Calculated properties

DFT-HSE06 predicts that a (100)-oriented surface of orthorhombic MgIrP (Pnma, No. 62) (slab thickness = 12.7 Å) has a calculated band gap of 0.00 eV.
r2SCAN+D3(BJ)-ATM gives the neutral In vacancy (V_In) (site 6 of 6) in monoclinic ZnIn₆GeN₈ (Pm, No. 6) (32-atom supercell, elemental reference states) a formation energy of 6.19 eV.